First-principles data

Formula, Space group, System, Functional, Remark, Result
Mg2YAsO6, R3, -, HSE06, -, volume per atom 11 Å^3/atom
Co7RuNi2, P3m1, -, PBEsol, -, formation enthalpy 0.1 eV/atom
Nb10Mo, C2/m, -, PET-OMat-S (machine-learned potential), -, lowest ω_opt(Γ) (< 0 if imaginary) 116.0 cm⁻¹
CaMgPt4, F-43m, -, SevenNet-0 (machine-learned potential), -, bulk modulus B 153 GPa
alpha-MoB2, -, "ε_[1-100] = +1%, uniaxial", PET-OMAD-S (machine-learned potential), -, E_strained − E_unstrained 1.167 meV atom⁻¹; uniaxial stress (tension positive) 4.441 GPa
Co2Ag3Al3, P4/mmm, under 10 GPa, PBEsol, -, "density of states within about 0.2 eV of the Fermi energy 0.453 states/eV per atom; spin polarization near EF 8.17 %; largest local magnetic moment (spin contribution) 0.407 μ_B; magnetocrystalline anisotropy energy E_MCA (positive favors an easy axis) -0.003 meV atom⁻¹; MCA energy density (+ easy axis, − easy plane) -0.032 MJ/m³; orbital moment m_orb of the most strongly magnetic element 0.019 μ_B"
PbSn5S6, C2/m, -, PBEsol, -, volume per atom 24 Å^3/atom
ordered Cd0.25Zn0.75Se0.5Te0.5, R3m, -, mBEEF, doubtful: it includes the strain energy of another functional's geometry, formation enthalpy -0.3 eV/atom